First-principles data

At the r2SCAN+rVV10 level, the reaction [C4H9S]* + TaCl5 → Cl* + [C4H9S]TaCl4 at a full inhibitor layer of butanethiol (bound by BuSH → C4H9S* + ½ H2; 6.1 per nm²), less one molecule per cell, on bare W(110) (1.48 nm² cell) (remark: not checked against measurements; other bonds change too; the reference layer relaxed to a lower form; the top may be a constrained point on the way into the layer) shows a transition-state energy relative to the separated reactants of -0.18 eV.
At the HSE06-D3(BJ)//r2SCAN+rVV10 level, the reaction Mo(CO)6 → Mo(CO)5* + CO at a full inhibitor layer of (dimethylamino)dimethyl(octyl)silane (bound by SiMe2(nOct)(NMe2) + H* → SiC10H23* + C2H7N; 2.8 per nm²) on a-SiO2 (4.1 OH/nm²) (lateral cell area: 1.45 nm²) (remark: not checked against measurements; a higher saddle may lie on the way; an unconfirmed saddle; one patch of a glass that a learned potential made; the slab has a lower form) shows a transition-state energy relative to the separated reactants of 2.24 eV, a surface reaction barrier starting from the adsorbed state of 3.03 eV and a change in transition-state energy due to the inhibitor (inhibited − uninhibited, most favorable site on each) of 1.98 eV.
According to r2SCAN+rVV10, the reaction [C2H6N]* + Ru(cymene)(chd) → [C2H6N]Ru(cymene)* + chd (Ru(cymene)(chd) = (1,3-cyclohexadiene)(p-cymene)ruthenium) at a full inhibitor layer of bis(dimethylamino)dimethylsilane (bound by SiMe2(NMe2)2 → SiC4H12N* + C2H6N*; 1.1 per nm²), less one molecule per cell, on TiN (100), bare (lateral cell area: 1.78 nm²) (remark: not checked against measurements; from a constrained structure, not a true saddle; its electronic state is in doubt) has a transition-state energy relative to the separated reactants of 2.65 eV and a surface reaction barrier starting from the adsorbed state of 4.01 eV.
At the optB88-vdW//r2SCAN+rVV10 level, the reaction O-[C6H15Si]* + Hf(NMe2)4 → O-Hf(NMe2)3* + [C6H15Si]NMe2 (Hf(NMe2)4 = tetrakis(dimethylamido)hafnium) at a full inhibitor layer of butyl(dimethylamino)dimethylsilane (bound by SiMe2(nBu)(NMe2) + H* → SiC6H15* + C2H7N; 2.5 per nm²), less one molecule per cell, on amorphous HfO2 with 6.7 OH per nm² (1.19 nm² cell) (remark: not checked against measurements; from a constrained structure, not a true saddle; one patch of a glass that a learned potential made) shows a transition-state energy relative to the separated reactants of 1.09 eV and a surface reaction barrier starting from the adsorbed state of 1.92 eV.
According to optB88-vdW//r2SCAN+rVV10, the reaction TaCl5 → TaCl4* + Cl* at a full inhibitor layer of butanethiol (bound by BuSH → C4H9S* + ½ H2; 5.7 per nm²) on bare Ru(0001) (1.57 nm² cell) (remark: not checked against measurements; an unconfirmed saddle; the inhibitors move aside, over an unknown barrier) has a transition-state energy relative to the separated reactants of 1.19 eV, a surface reaction barrier starting from the adsorbed state of 1.99 eV and a change in transition-state energy due to the inhibitor (inhibited − uninhibited, most favorable site on each) of 4.41 eV.
According to optB88-vdW//r2SCAN+rVV10, the reaction HfCl4 → HfCl3* + Cl* at a full inhibitor layer of diethyl disulfide (bound by Et2S2 → 2 C2H5S*; 2.7 per nm²) on bare Cu(111) (1.48 nm² cell) (remark: not checked against measurements; an unconfirmed saddle; the inhibitors move aside, over an unknown barrier) has a transition-state energy relative to the separated reactants of 0.13 eV, a surface reaction barrier starting from the adsorbed state of 0.73 eV and a change in transition-state energy due to the inhibitor (inhibited − uninhibited, most favorable site on each) of 0.84 eV.